Calculated properties

formula	space group	theory	remark	thermoelectric power of the undoped crystal parallel to the b axis at room temperature [uV/K]
BaYCuTe3	Cmcm	r²SCAN with spin–orbit coupling	The undoped crystal's own electrons and holes change the coefficient by 10 μV/K or more up to 10¹⁸ per cm³ at 600 K and up to 10¹⁹ at 900 K, and the second set's often at heavier doping and lower temperature too. Those values hang on the gap, and on giving electrons and holes the same relaxation time. r2SCAN usually makes a gap too narrow. HSE06 gives these bands a gap of 0.90 eV	-41